crystal; space group; system; method; calculated Eg [eV]
Hf₂PtW; P4/mmm; -; rSCAN; 0.00
Ga₂O₈SbTa; Cmmm; under an applied pressure of 12 GPa; HSE06; 3.68
As₂La₂Pd; P6₃/mmc; under an applied pressure of 1.5 GPa; HSE06; 0.00
BrI; Cmcm; Cmc21 symmetry before relaxation; LDA; 0.97